crystal, symmetry, case, method, result
YNi2Al2, "I4/mmm, #139", "(1 0 0) facet, 3.9 Å film", PBEsol+DMFT, largest long-lived d-shell local moment in the paramagnetic state 0.055 Bohr magnetons; largest instantaneous d-shell moment m_inst 0.989 Bohr magnetons; mass enhancement m*/m 1.123
Mn3Sn, P63/mmc, "Bi substituting for Sn, 1 in 6", PBEsol+DMFT, largest long-lived d-shell local moment in the paramagnetic state 2.116 Bohr magnetons; largest instantaneous d-shell moment m_inst 2.734 Bohr magnetons
alpha-FeSi2, -, -, PBEsol+DMFT, largest long-lived d-shell local moment in the paramagnetic state 0.191 Bohr magnetons; largest instantaneous d-shell moment m_inst 1.573 Bohr magnetons
Ru2Co5Ni3, "P3m1, #156", "Fe_{Co} (next to 9 Co and 3 Ru), 20% Fe", PBEsol+DMFT, largest long-lived d-shell local moment in the paramagnetic state 1.049 Bohr magnetons; largest instantaneous d-shell moment m_inst 1.971 Bohr magnetons
FeTi2O5, "P-1, #2", -, PBEsol+DMFT, largest long-lived d-shell local moment in the paramagnetic state 3.821 Bohr magnetons; largest instantaneous d-shell moment m_inst 3.860 Bohr magnetons
NbW2S3Se3, "P3m1, #156", "V_{Se} (q = 0) (site 1 of 3), 36-atom cell", PBEsol+DMFT, largest long-lived d-shell local moment in the paramagnetic state 0.122 Bohr magnetons; largest instantaneous d-shell moment m_inst 1.692 Bohr magnetons
CoAu5InSn, "Pm, #6", -, PBEsol+DMFT, largest long-lived d-shell local moment in the paramagnetic state 1.349 Bohr magnetons; largest instantaneous d-shell moment m_inst 1.735 Bohr magnetons; mass enhancement m*/m 3.840
Sc3Co2In4, P-6, -, PBEsol+DMFT, largest long-lived d-shell local moment in the paramagnetic state 0.482 Bohr magnetons; largest instantaneous d-shell moment m_inst 1.444 Bohr magnetons
Mn3FeB4, Pc, -, PBEsol+DMFT, largest long-lived d-shell local moment in the paramagnetic state 1.287 Bohr magnetons; largest instantaneous d-shell moment m_inst 2.220 Bohr magnetons; mass enhancement m*/m 2.769
SrCo2Ga9, "P6/mmm, #191", "Pd_{Co}, 1 in 4", PBEsol+DMFT, largest long-lived d-shell local moment in the paramagnetic state 0.091 Bohr magnetons; largest instantaneous d-shell moment m_inst 1.355 Bohr magnetons
β-Ti, -, -, PBEsol+DMFT, largest long-lived d-shell local moment in the paramagnetic state 0.365 Bohr magnetons; largest instantaneous d-shell moment m_inst 1.724 Bohr magnetons; mass enhancement m*/m 1.319
Fe5CoGe6, P2/m, -, PBEsol+DMFT, largest long-lived d-shell local moment in the paramagnetic state 1.284 Bohr magnetons; largest instantaneous d-shell moment m_inst 2.043 Bohr magnetons